NaSbTe2 in R-3m / rSCAN / volume per atom: 31.8 Å³/atom